Computed values

According to GGA-PBE, a neutral niobium interstitial (Nb_i) in hexagonal TaNbS2Te2 (#187) (24 atoms per supercell) (remark: doubtful) has a DOS near E_F (about ±0.4 eV) of 0.529 states/eV per atom.

At the GGA-PBE level, rhombohedral Pt2In3Sn (#160) shows a DOS near E_F (about ±0.4 eV) of 0.395 states/eV per atom.

At the GGA-PBE level, orthorhombic Fe3NiB2 (#42) shows a DOS near E_F (about ±0.4 eV) of 0.741 states/eV per atom, a spin polarisation near the Fermi level of -19.17 % and a largest on-site spin moment of 2.030 μB.

According to GGA-PBE, Sb substituting for P in MoP (P-6m2) (under +2% of biaxial strain in the (0001) plane, 1 in 18) has a DOS near E_F (about ±0.4 eV) of 0.447 states/eV per atom.

At the LDA (VWN) level, moncheite (PtTe2) shows a DOS near E_F (about ±0.4 eV) of 0.392 states/eV per atom.

At the optB86b-vdW level, monoclinic ZrTa4C5 (#12) shows a DOS near E_F (about ±0.4 eV) of 0.295 states/eV per atom.

According to r2SCAN+rVV10, a neutral Te interstitial in NbWS2Te2 (P-6m2) (24-atom cell) has a DOS near E_F (about ±0.4 eV) of 0.391 states/eV per atom.

According to GGA-PBEsol, a neutral Mn vacancy (site 2 of 2) in MgMn4O8 (R-3m) (26-atom cell) has a DOS near E_F (about ±0.4 eV) of 0.374 states/eV per atom, a spin polarisation near the Fermi level of 1.32 %, a net spin magnetisation per cell of 17.99 μB and a largest on-site spin moment of 2.211 μB.

According to GGA-PBEsol, orthorhombic HfTiGe2Si2 (#22) has a DOS near E_F (about ±0.4 eV) of 0.344 states/eV per atom.

According to GGA-PBEsol, Mn substituting for Hf in HfTa2C3 (I4/mmm) (1 in 5) has a DOS near E_F (about ±0.4 eV) of 0.332 states/eV per atom.

According to r2SCAN+rVV10, a neutral molybdenum vacancy (Vac_Mo) (13-fold site) in monoclinic V2Mo8Ge3Si3 (#5) (32 atoms per supercell) has a DOS near E_F (about ±0.4 eV) of 0.613 states/eV per atom.

According to r2SCAN meta-GGA, a neutral zirconium vacancy (Vac_Zr) in C15 ZrV2 (#227) (24 atoms per supercell) has a DOS near E_F (about ±0.4 eV) of 1.422 states/eV per atom.

According to vdW-DF2, trigonal HfNbN2 (#164) has a DOS near E_F (about ±0.4 eV) of 0.268 states/eV per atom.

At the optB88-vdW level, monoclinic W3MoSe3Te5 (#6) shows a DOS near E_F (about ±0.4 eV) of 0.292 states/eV per atom.

According to GGA-PBEsol, an aluminum-for-silicon substitution (AlSi) (next to 3 Co, 6 Ru and 2 Si) in hexagonal RuCoSi (#189) (sublattice concentration 1/9) has a DOS near E_F (about ±0.4 eV) of 1.108 states/eV per atom, a spin polarisation near the Fermi level of -39.41 %, a net spin magnetisation per cell of 15.09 μB and a largest on-site spin moment of 1.292 μB.

At the r2SCAN meta-GGA level, CrB-type ThIr (remark: doubtful: the average over energy may be far from the value at the Fermi level itself, and can even change the other way) shows a DOS near E_F (about ±0.4 eV) of 0.559 states/eV per atom.

According to r2SCAN meta-GGA, a boron-for-silicon substitution (BSi) in rhombohedral Ge5SiC2 (#160) (sublattice concentration 1/4) has a DOS near E_F (about ±0.4 eV) of 0.080 states/eV per atom.

According to RPBE, a neutral titanium vacancy (VTi) in rhombohedral WTiCAl (#160) (28 atoms per supercell) has a DOS near E_F (about ±0.4 eV) of 0.466 states/eV per atom.

At the GFN1-xTB (tight binding) level, orthorhombic Si7C3Ge4 (#44) shows a DOS near E_F (about ±0.4 eV) of 0.065 states/eV per atom.

At the GGA-PBE level, Li11Mg (P-6m2) shows a DOS near E_F (about ±0.4 eV) of 0.447 states/eV per atom.

According to DFT-LDA, Hf2CS (R-3m) (remark: doubtful) has a DOS near E_F (about ±0.4 eV) of 0.293 states/eV per atom.

At the GGA-PBE level, monoclinic Zr2TiPtSi4 (#6) shows a DOS near E_F (about ±0.4 eV) of 0.548 states/eV per atom.

At the r2SCAN meta-GGA level, Mn2FeCo3Ni6 (Pmm2) shows a DOS near E_F (about ±0.4 eV) of 0.669 states/eV per atom, a spin polarisation near the Fermi level of -52.46 % and a largest on-site spin moment of 3.617 μB.

At the PBEsol+D3(BJ) level, an oxygen-for-nitrogen substitution (ON) (site 1 of 5) in trigonal Ga5AlN5P (#156) (doped with 20% oxygen) shows a DOS near E_F (about ±0.4 eV) of 0.141 states/eV per atom.

According to rSCAN, tetragonal TaC (#139) (biaxially strained by -1.6% in the (001) plane) has a DOS near E_F (about ±0.4 eV) of 0.289 states/eV per atom.

At the DFT-LDA level, a silicon-for-arsenic substitution (SiAs) (site 7 of 7) in monoclinic SbAs7 (#6) (sublattice concentration 1/28) shows a DOS near E_F (about ±0.4 eV) of 0.175 states/eV per atom.

At the GGA-PBEsol level, tetragonal CoAgAl2 (#123) shows a DOS near E_F (about ±0.4 eV) of 0.373 states/eV per atom, a spin polarisation near the Fermi level of 2.92 % and a largest on-site spin moment of 0.537 μB.

According to GGA-PBEsol, a copper-for-lithium substitution (CuLi) in cubic AuLiGa (#216) (doped with 6.25% copper) has a DOS near E_F (about ±0.4 eV) of 0.420 states/eV per atom.

According to GGA-PBEsol, neutral copper in an interstitial position (Cu_i) in trigonal Si2CGe (#156) (32 atoms per supercell) has a DOS near E_F (about ±0.4 eV) of 0.172 states/eV per atom.

At the PBE+D3(BJ) level, hexagonal TiMoSe4 (#187) shows a DOS near E_F (about ±0.4 eV) of 0.285 states/eV per atom.

According to r2SCAN+SOC, a calcium-for-yttrium substitution (CaY) in tetragonal YRu2Si2 (#139) (sublattice concentration 1/5) has a DOS near E_F (about ±0.4 eV) of 0.446 states/eV per atom.

At the GGA-PBE level, a silver-for-magnesium substitution (AgMg) in tetragonal Mg2CdAs2 (#115) (doped with 12.5% silver) shows a DOS near E_F (about ±0.4 eV) of 0.203 states/eV per atom.